DFT results

Task: estimate the r2SCAN meta-GGA result for an In atom (neighbours O at 2.16, 2.20, 2.22, 2.23, 2.39 and 2.42 Å; nearest metal Ga at 3.15 Å; 2.05 Å from the defect) at an O vacancy (charge +1; the missing O was bonded to 1 In, 1 Ga and 1 Zn; nearest metals Ga at 1.9 Å, In at 2.1 Å, Zn at 2.2 Å, Ga at 3.6 Å and Ga at 3.7 Å) in a-InGaZnO4 (cooling rate 3 K/ps) (remark: a learned potential made the glass; this form is never the stable one in HSE06).
Answer: local s spin magnetization inside the PAW sphere 0.009 electrons, spin-up minus spin-down p occupancy of the atom's PAW sphere 0.006 electrons and d spin density integrated over the atom's PAW sphere 0.003 electrons